Simulation summary

r²SCAN+rVV10 predicts that C4H10Cl4O2W [Cc, #9] has an opposite-spin valence band edge below the VBM of 2.53 eV and a CBM offset between the two spin channels of 0.73 eV. r²SCAN+U gives Na2Co2MnO6 [C2/m] an opposite-spin valence band edge below the VBM of 0.14 eV and a CBM offset between the two spin channels of 0.48 eV. r²SCAN+rVV10 gives RbAmGeS4 [P21] an opposite-spin valence band edge below the VBM of 0.60 eV and a CBM offset between the two spin channels of 2.10 eV. r²SCAN+rVV10 predicts that C11H16Cl3N3OV [P21, #4] has an opposite-spin valence band edge below the VBM of 1.09 eV and a CBM offset between the two spin channels of 0.36 eV. r²SCAN+U gives CsCaUI6 [P-31c, #163] an opposite-spin valence band edge below the VBM of 1.59 eV and a CBM offset between the two spin channels of 0.54 eV. r²SCAN+U gives Li2CdPuCl8 [P2/m, #10] an opposite-spin valence band edge below the VBM of 0.12 eV and a CBM offset between the two spin channels of 1.06 eV. r2SCAN predicts that Np(BH4)3 [Fm-3c, #226] has an opposite-spin valence band edge below the VBM of 3.08 eV and a CBM offset between the two spin channels of 0.71 eV. r²SCAN+rVV10 predicts that C20H32MnN6O12 [P-1, #2] has an opposite-spin valence band edge below the VBM of 1.78 eV and a CBM offset between the two spin channels of 0.02 eV.